DFT results

formula	space group	system	method	remark	result
orthorhombic FeMnNb4Ta4	Cmmm, #65	under uniaxial strain of +1.6% in the [010] direction	PBEsol	without LO-TO splitting	top zone-centre optical mode 256 cm^-1
trigonal KGeSb	P3m1, #156	-	BEEF-vdW	-	stiffness matrix element C44 13.59 GPa; Poisson's ratio (Voigt–Reuss–Hill average) 0.246; longitudinal wave velocity of the polycrystalline aggregate 3.379 km/s; polycrystalline shear wave velocity 1.961 km/s; θD from elastic constants 200.3 K
Y3RuNi2	P4/mmm	-	r2SCAN	-	heat of formation -0.36 eV/atom
cubic ZnAg2Hf	Fm-3m, #225	-	LDA	-	cell volume per atom 16.2 Å³/atom